Calculated properties

According to DFT (PBEsol), Cu2PbZrSe4 in Pm has an average distance from the Se site to the atoms in its nearest-neighbour shell of 2.529 Å. According to rev-vdW-DF2, monoclinic SnPSe<sub>3</sub> in C2/m, monoclinic has an average distance from the Se site to the atoms in its nearest-neighbour shell of 2.225 Å. According to DFT (PBEsol), monoclinic BiSbSe<sub>3</sub> in C2, monoclinic has an average distance from the Se site to the atoms in its nearest-neighbour shell of 2.840 Å. According to DFT (PBE), monoclinic Sr<sub>4</sub>ScNbSe<sub>8</sub> in C2/m, monoclinic has an average distance from the Se site to the atoms in its nearest-neighbour shell of 2.668 Å.